Computed values

Be2SSe in I-42d; DFT-r2SCAN; reciprocal of the direction-averaged inverse hole effective mass 0.570 m_e
H8Fe3P2O12 in P21/c; PBEsol+SOC (remark: doubtful: the gap is so narrow that the bands may be crossed or inverted); calculated band gap E_g 0.1 eV
ordered SiAs0.5P0.5 in Amm2; DFT-r2SCAN; volumetric mass density 3.903 g/cc; nearest-neighbor distance averaged over all atoms 2.354 Å; unit cell dimension a 14.82 Å; lattice parameter b 4.936 Å; lattice constant c 5.653 Å; mean Si-site bond distance (CN = 5) 2.483 Å
Cu3AgSn2S4Se2 in P1; DFT (LDA) (remark: doubtful: it includes the strain energy of another functional's geometry); enthalpy of formation -0.3 eV/atom
ThZrTiO6 in Cm; DFT-HSE06; calculated band gap E_g 5.0 eV
CdI2-type NiO2, C2/m before relaxation; DFT (LDA); volume per atom 9 Å3/atom
NiZnGe6N6 in Fm-3m; PET-OMat-S (machine-learned potential); polycrystalline shear modulus in the Voigt-Reuss-Hill approximation 5.78 GPa; aggregate Young's modulus Y (VRH) 16.26 GPa; elastic tensor component C11 49.44 GPa; elastic tensor component C12 18.70 GPa; elastic tensor component C44 2.58 GPa; Poisson's ratio ν_H in the Hill approximation 0.406
Cu2Zn2F7 in C2/m; DFT-PBEsol; volumetric mass density 4.313 g/cc; nearest-neighbor distance averaged over all atoms 1.950 Å; unit cell dimension a 6.422 Å; lattice parameter b 8.799 Å; lattice constant c 5.333 Å; interaxial angle β in the conventional cell 93.12 deg